Crystal & Case & Functional & Remark & Result \\
\hline
neutral aqueous hydrolysis of GeF$_{3}$–SnH$_{3}$ (a cluster mimicking GeSn) at the Ge–Sn bond & associative pathway in pure water, 3 extra explicit H2O & ωB97M-V/SMD//B3LYP-D4 & this method missed its lab check & Gibbs energy of the reactant complex relative to the separated reactants (25 °C) 25.5 kJ/mol; Gibbs energy of the first intermediate relative to the separated reactants (adduct, 25 °C) 40.3 kJ/mol; Gibbs energy of the second transition state relative to the separated reactants (Ge-Sn breaks and 2 H transfers, 25 °C) 171.8 kJ/mol; Gibbs energy of the second intermediate relative to the separated reactants (with the bond broken and a new group on the center, 25 °C) 163.8 kJ/mol; Gibbs energy of the third transition state relative to the separated reactants (H transfer, 25 °C) 171.2 kJ/mol; Gibbs energy of the product complex relative to the separated reactants (25 °C) 42.6 kJ/mol \\
V_O+2H complex in a-InGaZnO (In:Ga:Zn = 10:1:1) & - & DD-PBE0 & a learned potential made the glass; not checked against measurements; in r2SCAN it would probably ionise first at some sites; a larger cell would probably lower r2SCAN's barrier at most sites & standard deviation over sites of the lowest single-hop barrier (charge 0, from two H on metals to one H on metal and a hydroxyl) 0.52 eV \\